Bi2OSe2 in P4/nmm was studied in r2SCAN+rVV10, where its mean Bader charge (Bi) equals 1.44 e, its mean Bader charge (O) equals -1.23 e and its mean Bader charge (Se) equals -0.83 e.
Zr2SnSb3 in P-4m2 was studied in r2SCAN, where its mean Bader charge (Zr) equals 1.45 e, its mean Bader charge (Sn) equals -0.32 e and its mean Bader charge (Sb) equals -0.86 e.
CH10AlFN2O6P2 in Cmcm was studied in r2SCAN+rVV10, where its mean Bader charge (N) equals -1.24 e, its mean Bader charge (H) equals 0.43 e, its mean Bader charge (Al) equals 2.62 e, its mean Bader charge (C) equals -1.33 e, its mean Bader charge (P) equals 3.68 e and its mean Bader charge (O) equals -1.59 e.
Within r2SCAN+rVV10, BaNiSb in P213 is found to have a mean Bader charge (Ba) of 1.23 e, a mean Bader charge (Ni) of -0.47 e and a mean Bader charge (Sb) of -0.76 e.
KIn2Br3 in I4/mmm was studied in r2SCAN+rVV10, where its mean Bader charge (K) equals 0.84 e, its mean Bader charge (In) equals 0.71 e and its mean Bader charge (Br) equals -0.75 e.
Within r2SCAN, Li6CaCeO6 in P-31c is found to have a mean Bader charge (Li) of 0.88 e, a mean Bader charge (Ca) of 1.52 e, a mean Bader charge (Ce) of 2.25 e and a mean Bader charge (O) of -1.51 e.
Within r2SCAN, CsRbHfO3 in C2/c is found to have a mean Bader charge (Cs) of 0.84 e, a mean Bader charge (Rb) of 0.83 e, a mean Bader charge (Hf) of 2.54 e and a mean Bader charge (O) of -1.40 e.
TiV2O7 in Pa-3 was studied in r2SCAN, where its mean Bader charge (Ti) equals 2.43 e, its mean Bader charge (V) equals 2.32 e and its mean Bader charge (O) equals -1.01 e.